Formula & Space group & Case & Functional & Remark & Result \\
\hline
K$_{2}$NaH$_{2}$F & No. 8 & (001) biaxial strain, ε = +1.2% & HSE06 & - & computed direct gap E$_{g}$,dir 4.546 eV \\
Cs2HfF6 & P-3m1 & - & DD-r²SCANH & - & computed direct gap E$_{g}$,dir 12.85 eV \\
LaScIn$_{2}$O$_{6}$ & No. 148 & - & WC & - & computed direct gap E$_{g}$,dir 2.939 eV \\
In$_{2}$TiF$_{6}$ & No. 12 & sheared by +4.5% between the [001] and [010] axes & TPSSh & - & computed direct gap E$_{g}$,dir 2.193 eV \\
K$_{2}$NaLiSe$_{2}$ & No. 115 & - & GW (G0W0@r²SCAN) & - & computed direct gap E$_{g}$,dir 4.270 eV \\
NaSrP & No. 216 & - & MS2 & - & computed direct gap E$_{g}$,dir 2.136 eV \\
GeSi3 & Pmmn & -1.5% biaxial strain in the (001) plane & HSE06 & - & computed direct gap E$_{g}$,dir 1.351 eV \\
r-BS & R-3m & - & N12-SX & - & computed direct gap E$_{g}$,dir 4.285 eV \\
Na$_{3}$Cl$_{2}$Br & No. 164 & - & PBEsol & - & computed direct gap E$_{g}$,dir 4.182 eV \\
GaCl (gallium(I) chloride) & No. 63 & ε_[001] = +1.6%, uniaxial & HSE06+D3(BJ) & doubtful: it relaxed to a cell whose proportions differ from the given one's by over 8% & computed direct gap E$_{g}$,dir 1.429 eV; energy difference ΔE with respect to the unstrained lattice 1.424 meV/atom; uniaxial tensile stress (negative in compression) 1.153 GPa \\
N$_{3}$SO$_{2}$F (sulfuryl azide fluoride) & No. 9 & P = 1.5 GPa & HSE03 & - & computed direct gap E$_{g}$,dir 5.820 eV \\
CdTl$_{4}$P$_{4}$S & No. 160 & P = 0.5 GPa & HISS & - & computed direct gap E$_{g}$,dir 0.272 eV \\
Ga$_{2}$PSb & No. 160 & - & HISS & - & computed direct gap E$_{g}$,dir 0.622 eV \\
Tl$_{2}$NaInF$_{6}$ & No. 87 & - & PBEsol & - & computed direct gap E$_{g}$,dir 3.953 eV \\
InGaAlP$_{3}$ & No. 9 & - & r2SCAN & - & computed direct gap E$_{g}$,dir 2.212 eV \\
SnPtS$_{3}$Se & No. 8 & ε_[001] = +1%, uniaxial & DD-PBE0 & - & computed direct gap E$_{g}$,dir 1.692 eV \\
K2Ba2BiSb & P-4m2 & - & PBE0 & - & computed direct gap E$_{g}$,dir 2.071 eV \\
MgSc$_{2}$HfN$_{4}$ & No. 10 & ε_[100] = +2%, uniaxial & HISS+SOC & - & computed direct gap E$_{g}$,dir 1.198 eV; energy difference ΔE with respect to the unstrained lattice 5.778 meV/atom; uniaxial tensile stress (negative in compression) 8.200 GPa \\
Rb$_{2}$HfBr$_{4}$I$_{2}$ & No. 12 & fixed Rb$_{2}$TiBr$_{4}$I$_{2}$ cell & mTASK & - & computed direct gap E$_{g}$,dir 3.929 eV \\
In$_{4}$B$_{2}$N$_{4}$AsP & No. 8 & fixed Ga$_{4}$B$_{2}$N$_{4}$AsP cell & r2SCAN & - & computed direct gap E$_{g}$,dir 0.437 eV \\
ScAl$_{3}$N$_{4}$ & No. 38 & P = 8 GPa & HSE06 & - & computed direct gap E$_{g}$,dir 4.460 eV \\
Y$_{3}$Sc$_{2}$InN$_{6}$ & No. 12 & - & r2SCAN & - & computed direct gap E$_{g}$,dir 1.097 eV \\
TlYTe$_{2}$ & No. 160 & fixed TlBiTe$_{2}$ cell & PBEsol & - & computed direct gap E$_{g}$,dir 1.405 eV \\
Cd2GeTe4 & I-4 & - & HLE17 & - & computed direct gap E$_{g}$,dir 0.927 eV \\